DFT results

formula; symmetry; theory; remark; formation energy [eV atom⁻¹]
Ba3Pd7In2; C2/m, no. 12; HSE06 hybrid DFT; doubtful: it includes the strain energy of another functional's geometry; -0.74
Sc3Cu2AgSe6; P-31m, no. 162; r2SCAN meta-GGA; -; -1.23
CaCoO2; Cmmm, no. 65; r2SCAN meta-GGA; doubtful; -2.03
ordered HfTe0.5Se0.5; Pc, no. 7; DFT-LDA; doubtful: it includes the strain energy of another functional's geometry; -0.96